Compound; Space group; Case; Theory; Remark; Result
Σ19 [-111](532) symmetric tilt boundary in face-centred cubic Al; -; -; DFT (PBEsol); not checked against measurements; ideal work of separation 1.72 J/m2
aqueous conversion of [WO2(HPO4)(OH)2(H2O)]²⁻ (distorted octahedral, singlet, ligand bound by 1 phosphoryl O, protonated at phosphoryl O) to [WO2(PO4)(OH)(H2O)]²⁻ (octahedral, singlet, ligand bound by 2 phosphoryl O); -; "balanced by liquid water; ligand, in any protonation state: phosphate"; ωB97M-V/SMD//B3LYP-D4 with no outer waters; not checked against measurements; ΔG⦵ at 25 °C -3.9 kJ mol⁻¹
clean MgO(100); -; Si atom (bonded to N and 3 C) of intact adsorbed SiMe3(NMe2), adsorbate coverage of 0.71 per nm²; HSE06 ΔSCF on r²SCAN+rVV10 geometries; its lab check passed, but had no case like this; Si 2p3/2 XPS peak position on a binding-energy scale zeroed at the adsorbate-free surface's vacuum level and calibrated with one measured line 105.75 eV
amorphous In-Ga-Zn oxide (In:Ga:Zn = 2:1:1); -; "O atom (bonded to 3 In and 1 Ga; 2.75 Å from the defect) at an O vacancy (charge 0; the missing O was bonded to 3 In and 1 Zn; nearest metals Zn at 1.8 Å, In at 1.9 Å, In at 2.1 Å, In at 2.2 Å and In at 3.6 Å)"; LAK on r²SCAN geometries; "such values missed their lab check; a learned potential made the glass; includes a lasting rearrangement of the glass"; ¹⁷O quadrupolar coupling constant C_Q -2.65 MHz
polar o-ZrO2 with 12.5% of the cations replaced by Sb and 3.12% of the O sites left vacant as compensation; -; 0 GPa, Zr28Sb4O62 quasirandom supercell, single configuration; DFT-LDA; not checked against measurements; orientationally averaged ε_∞ 5.75
bare Si(100), with buckled dimers (p(2×2)); -; N atom (bonded to 2 C and Si) of intact adsorbed SiH(NMe2)3, coverage 0.85 per nm²; PBEsol ΔSCF on r²SCAN+rVV10 geometries; "not checked against measurements; at best metastable, as a reacted form is lower"; N 1s CLS (ref.: N bonded to 2 C and Si in SiH(NMe2)3 gas) 1.50 eV
the reaction CH3CO* → CH3* + CO* on Rh(211); -; -; harmonic transition-state theory on RPBE//rev-vdW-DF2; -; "base-10 logarithm of the forward reaction rate constant in s⁻¹ at 200 °C 4.3; base-10 logarithm of the forward reaction rate constant in s⁻¹ at 300 °C 5.8; base-10 logarithm of the forward reaction rate constant in s⁻¹ at 400 °C 6.9; common logarithm of the rate constant of the back reaction in s⁻¹ per site, at 300 °C and unit coverages -0.1"
RhAl; Pm-3m; one O atom captured by the Al monovacancy, 4 Al and 1 Rh around O, one Rh hop giving V_Rh + Rh_Al, vacancy E_f included, relative to O in O2(g) and removed Al in its elemental phase; r²SCAN+rVV10 on rescaled r²SCAN geometries; not checked against measurements; "E_sol (no ZPE) 2.13 eV; ΔE_sol (with r2SCAN ZPE correction) 2.14 eV"
formation of RuH(CH2CHCH2)2(SiHCl2) from Ru(CH2CHCH2)2 and SiH2Cl2 by gas-phase oxidative addition; -; -; transition-state theory with Eckart tunneling on PBE0-D3(BJ)//ωB97X-D3(BJ); "the same calculation in ωB97M-V missed its lab check on rates; in ωB97M-V at 300 °C it's limited by collisions, so only an upper bound; overstated, as the saddle lies below the reactants; may be far slower at low pressure"; "log₁₀ of the rate coefficient in cm³ molecule⁻¹ s⁻¹ at 100 °C in the high-pressure limit -9.6; log₁₀ of the rate coefficient in cm³ molecule⁻¹ s⁻¹ at 200 °C in the high-pressure limit -9.5; log₁₀ of the rate coefficient in cm³ molecule⁻¹ s⁻¹ at 300 °C in the high-pressure limit -9.5; log₁₀ of the rate coefficient in cm³ molecule⁻¹ s⁻¹ at 400 °C in the high-pressure limit -9.4"
surface reaction MoCl4* + Si* ⟶ MoCl3* + SiCl* on the Mo(321) slab; -; -; RPBE//rev-vdW-DF2; "close to its periodic image, so may depend on the cell's size; a reactant or product has no intact minimum"; activation energy E_a (reference: reactants adsorbed separately) 1.31 eV
polar orthorhombic (Pca21) HfO2 with Nd on 12.5% of the cation sites and compensating vacancies on 3.12% of the O sites; -; stress-free, one quasi-random Hf28Nd4O62 cell, uniform polarization reversal through the tetragonal structure; r²SCAN+rVV10; "not checked against measurements; the polar phase is strongly distorted; the tetragonal structure is distorted; the reversed state isn't stable"; energy barrier to the tetragonal phase 20.7 meV per formula unit
amorphous SiO2 with 4.1 OH/nm²; -; "reaction O-H* + Hf(OtBu)4 → O-Hf(OtBu)3* + tBuOH (Hf(OtBu)4 = tetrakis(tert-butoxo)hafnium) at a full inhibitor layer of butylphosphonic acid (bound by BuPO3H2 + OH* → PC4H10O3* + H2O; 3.4 per nm²), less one molecule per cell,, 1.45 nm² periodic slab, gas held at 10 Pa"; transition-state theory on HSE06-D3(BJ)//r²SCAN+rVV10; "not checked against measurements; from a constrained structure, not a true saddle; one patch of a glass that a learned potential made; the separated products may be too high; the slab has a lower form; with estimated vibrations"; "log10 of the net rate per site in s⁻¹ at 150 °C, ignoring competing reactions -20.8; log10 of the net rate per site in s⁻¹ at 250 °C, ignoring competing reactions -18.5; log10 of the net rate per site in s⁻¹ at 350 °C, ignoring competing reactions -16.8"
an isolated pair of neutral F and Cl atoms; -; lowest electronic state found, relative to the separate atoms; scalar-relativistic Hartree-Fock; not checked against measurements; "pair potential V(r) at r = 0.1 Å 11330.6 eV; pair potential V(r) at r = 0.125 Å 7958.5 eV; pair potential V(r) at r = 0.15 Å 5878.3 eV; pair potential V(r) at r = 0.2 Å 3484.9 eV; pair potential V(r) at r = 0.25 Å 2196.8 eV; pair potential V(r) at r = 0.3 Å 1454.5 eV"
non-crystalline In–Ga–Zn oxide with [In]:[Ga]:[Zn] = 5:1:3; -; "O atom (bonded to 4 In; to 3 In without the defect; 3.86 Å from the defect) at an O vacancy holding two H (charge +2; as one H on metal and a hydroxyl; the missing O was bonded to 2 In and 1 Zn; nearest metals In at 2.0 Å, In at 2.1 Å, Zn at 2.3 Å, In at 3.2 Å and Zn at 3.3 Å)"; r2SCAN meta-GGA; "not checked against measurements; a learned potential made the glass; without the cell's charged background, about 0.2 eV higher per unit of positive charge; with the core hole its sign may differ"; "initial-state O 1s core-level shift (CLS) from the mean O binding energy in the defect-free film 0.12 eV; ΔE_B(O 1s, initial state) with respect to the same site in the defect-free cell 0.11 eV"
amorphous InGaO_x (In/Ga = 3/1); -; "O atom (bonded to 2 In and 1 Ga; 2.95 Å from the defect) at an O vacancy (charge 0; the missing O was bonded to 2 In and 1 Ga; nearest metals Ga at 1.6 Å, In at 2.0 Å, In at 2.6 Å, In at 2.9 Å and In at 3.7 Å)"; r2SCAN meta-GGA; "not checked against measurements; a learned potential made the glass; with the core hole its sign may differ"; "initial-state O 1s core-level shift (CLS) from the mean O binding energy in the defect-free film -0.12 eV; ΔE_B(O 1s, initial state) with respect to the same site in the defect-free cell -0.02 eV"
ferroelectric LiTaO3; R3c; Na on Ta's site, with the pure elements as reservoirs; rev-vdW-DF2 with HSE06 band edges; not checked against measurements; "ΔH_f (E_F = E_VBM + E_g/2) 8.65 eV; defect charge state q (E_F at midgap) -4 e"
cluster of 5 Ir atoms on the bare ZrN(100) surface; -; lowest total energy among the structures sampled, no cluster-surface reaction; DFT (PBEsol); the same calculation in r2SCAN+rVV10 missed its lab check; "energy per atom to break the cluster up completely into isolated adatoms on the surface 0.93 eV; energy cost of splitting off one atom as an isolated adatom 1.23 eV; E/atom above the bulk metal 1.26 eV; energy released per atom on forming the adsorbed cluster from free gas-phase atoms (positive if exothermic) 7.11 eV; E_3 + E_2 − E_N (adsorbed clusters, N the total number of atoms) 1.84 eV"
an O vacancy with added H near the interface of amorphous HfO2 on amorphous InGaZn4O7; -; 5.4 Å into the amorphous HfO2 from interface 1; HISS; "one site in one model; the defect moves or rebonds away from this site; a lower structure may be missing; the passivant doesn't stay bonded at the defect; not checked against measurements"; reaction energy of passivation with H2 as the atomic reservoir, E_F at midgap of amorphous InGaZn4O7 (negative if exothermic) -2.63 eV
β-Si3N4(0001) surface with 6.0 NH2 groups and 6.0 NH groups per nm²; -; "etch step (*N)2(*NH)SiF + H2O(g) → (*N)2SiF(OH)···*NH2 (H2O adding across the Si-N back bond (to *NH); biaxially strained by -4%), simulation box with 1.38 nm² in-plane area"; HSE06-D3(BJ)//r²SCAN+rVV10; r2SCAN+rVV10 missed its lab check on barriers; "forward barrier from the adsorbed state 1.97 eV; E(TS) − E(separated reactants) 1.54 eV; reverse barrier 0.77 eV"
4H-SiC; P63mc; Co on Si's site, 4H polytype, charge -1, spin 2, on the hexagonal site of Si, about Cs symmetry, nucleus: C with 4 Si at 1.87 to 1.89 Å, 4.75 Å from the atom with the most spin, mean of 4 alike; r²SCAN on HSE06 geometries; the ground state is unsure; spin-up minus spin-down electron count in the atom's Voronoi cell 0.020 electrons
surface-bound PF3 on the mixed Co/Si-terminated (100) plane of CoSi; -; slab area 1.17 × 10⁻¹⁴ cm² per cell; rev-vdW-DF2; -; "Φ at 0.9 adsorbates per nm² 5.06 eV; mean Bader charge per adsorbate at 0.9 per nm² -0.08 e; Φ at 1.7 adsorbates per nm² 5.25 eV; mean Bader charge per adsorbate at 1.7 per nm² -0.06 e; Φ at 2.6 adsorbates per nm² 5.36 eV; mean Bader charge per adsorbate at 2.6 per nm² -0.05 e"
clean Cu(111); -; "MoO2Cl2 adsorbed on a full inhibitor layer of acetic acid (bound by AcOH → C2H3O2* + ½ H2; 6.7 per nm²), 1.48 nm² of surface per supercell"; transition-state theory on r²SCAN+rVV10; "not checked against measurements; with estimated vibrations"; 250 °C rate constant for desorption as the intact molecule, as log10(k/s⁻¹) 12.6
Mo⁺ + C2H4 + 2e⁻ product channel in the electron ionization of gas-phase Mo(C2H4); -; -; B2GP-PLYP-D3(BJ)//ωB97X-D3(BJ); not checked against measurements; thermochemical onset at 0 K 7.85 eV
reaction of SiBr4 with HCl to form SiBr3Cl and HBr in the gas phase; -; -; ωB97M-V//ωB97X-D3(BJ); -; "Δ_rH(298 K) -6.5 kJ mol⁻¹; ΔG_r at 1 bar and 100 °C -11.7 kJ mol⁻¹; ΔG_r at 1 bar and 200 °C -13.3 kJ mol⁻¹; ΔG_r at 1 bar and 300 °C -14.9 kJ mol⁻¹; ΔG_r at 1 bar and 400 °C -16.5 kJ mol⁻¹"